1. a parallel bilayer of GaS sliding from AbbA BccB to AbbA CaaC stacking, under a vertical pressure of 8 GPa, sites lettered from the bottom, anions in capitals: optB86b-vdW (remark: not checked against measurements) lattice constant a (taken from the isolated layer and kept fixed) 3.592 Å, change in the potential step ΔV = V(vacuum above) − V(vacuum below) 89.7 mV, switchable vertical polarization in 2D (half the absolute difference in areal dipole density between the two states) 0.397 pC/m, maximum lateral force per unit area during interlayer sliding 1578 MPa, single-layer 2D elastic constant C11 86.4 N/m, single-layer 2D elastic constant C12 20.1 N/m